Simulation summary

Q: What does DFT-r2SCAN give for Fe3 Nb1 (#194)?
A: The spontaneous magnetization is 1.35 T and the DOS spin polarization at E_F is -10 %.

Q: What does r²SCAN+rVV10 give for Cs3 Pa1 Pu2 Se6 (#12)?
A: The spontaneous magnetization is 0.35 T and the DOS spin polarization at E_F is 100 %.

Q: What does DFT-r2SCAN give for Ti2 V11 (#166)?
A: The spontaneous magnetization is 0.093 T and the DOS spin polarization at E_F is -6 %.

Q: What does r²SCAN+U give for Cl8 Li2 Mn1 Tl1 (#2)?
A: The spontaneous magnetization is 0.17 T.